Computed values

r2SCAN gives NiAs-type CrSb in P6_3/mmc, hexagonal a real part ε_1 of the complex permittivity for 633 nm light of 10 and an imaginary dielectric function ε_2(633 nm) of 19.
r2SCAN predicts that orthorhombic Co6MoTi in Pmm2, orthorhombic has an average volume per atom of 12 A^3/atom.
r2SCAN predicts that tetragonal N2TiW in P4/mmm, tetragonal has a formation enthalpy of -0.9 eV atom⁻¹.
HSE06 gives monoclinic C8H10BaN2O7 in C2/c, monoclinic a calculated minimum direct band gap of 5.68 eV and a calculated E_g^SOC of 5.40 eV.